First-principles data

formula; space group; theory; result
La2Rh3PtIn2; P3m1; DFT-r2SCAN; mean atomic volume 21 A^3/atom
monoclinic Ac1 K2 Se4 U1; P2/m, no. 10; r2SCAN+rVV10; E_form -1.9 eV atom⁻¹
tetragonal Eu2 F1 H1 I2; P-4m2, no. 115; r2SCAN+rVV10; "magnitude of the Eu spin magnetic moment with spin-orbit coupling 6.71 μ_B; spin contribution to the total magnetic moment with SOC 13.96 μB per formula unit"
ScFe2BP; I4mm; DFT-r2SCAN; "ε1 at 633 nm 1.8; ε″(633 nm) 19"
triclinic F1 O3 Ta1 Zn1; P-1, no. 2; DFT-r2SCAN; "number of 2p electrons per fluorine atom in filled states 5.7; centroid of the occupied F 2p PDOS (E_VBM = 0) -3.36 eV"
monoclinic LiN3O4·2H2O; C2/c, no. 15; r2SCAN+rVV10; E(VB) − E(VB−1) 0.00 eV
NbVO4; Cmm2; r2SCAN+U; "conduction-band effective mass along b 0.58 mₑ; electron mass parallel to the c-axis 0.89 mₑ; electron effective mass along the a axis 6.2 mₑ"
Li2SmSbS4; P2/m; DFT-r2SCAN; E(VB) − E(VB−1) 1.51 eV